r2SCAN+rVV10 predicts that a Ni atom (in HNiS; bonded to S, and to 2 O of the surface) of the adsorbed product of the step O-Ni(C5H5)* + H2S → O-Ni(SH)* + CpH (earlier: NiCp2 binds at O-H and loses Cp as CpH) on α-cristobalite SiO$_{2}$(101) slab with single (Q3) silanols at a coverage of 4.9 nm⁻² (coverage 0.61 × 10¹⁴ cm⁻²) (remark: the product may have lower forms) has a d_Ni-S of 2.13 Å, a minimum Ni–O bond distance to the substrate of 1.80 Å, a longest Ni–O(surf) bond length of 2.09 Å and a vertical distance above the highest heavy atom of the adsorbate-free surface of 0.7 Å.